Co at the Σ3 (112)[1-10] symmetric tilt grain boundary in fcc Cu, one solute atom per 0.63 nm² by r2SCAN (remark: only its sign was checked against measurements) -> solute-induced change in the work of separation per solute atom in the Rice-Wang model, lowest-energy site on either fracture surface (negative = embrittling) 0.00 eV, change in ideal work of separation per area, solute in its most stable free-surface site on either side 0.00 J/m^2
Mg at the (10-12)[1-210] symmetric tilt grain boundary of hcp Ru, area per solute atom of 0.69 nm² by PBEsol (remark: only its sign in r2SCAN was checked against measurements) -> solute-induced change in the work of separation per solute atom in the Rice-Wang model, lowest-energy site on either fracture surface (negative = embrittling) -1.95 eV
titanium at the Σ17 (530)[001] symmetric tilt boundary of bcc Mo, area per solute atom of 0.87 nm² by PBEsol (remark: only its sign in r2SCAN was checked against measurements) -> solute-induced change in the work of separation per solute atom in the Rice-Wang model, lowest-energy site on either fracture surface (negative = embrittling) -0.41 eV